First-principles data

When an H atom (of a hydroxyl; nearest O at 0.987 and 1.77 Å; its O has Ga at 2.00 Å (which has 5 O), In at 2.17 Å (6 O)) at interstitial H (charge -1; as a hydroxyl; nearest metals Ga at 2.4 Å, In at 2.5 Å, In at 2.8 Å, In at 3.2 Å and Zn at 3.3 Å) in a-InGaZnO4 model prepared by cooling at 3 K/ps is calculated with LAK on r2SCAN geometries (remark: such values missed their lab check, which had only other elements; a learned potential made the glass; it may ionize in a larger cell; metals trap two of the electrons, and in HSE06 such forms are almost never as stable as charge +1; includes a lasting rearrangement of the glass), the NQCC C_Q for ²H is 0.223 MHz and the electric-field-gradient (EFG) asymmetry η is 0.11.